First-principles data

| Crystal | Space group | Functional | Remark | Calculated band gap [eV] |
|---|---|---|---|---|
| chromium ditelluride | #205 | HSE06 | - | 0.00 |
| Sr$_{2}$RuAlO$_{6}$ | #225 | HSE06 | not the ground state | 1.83 |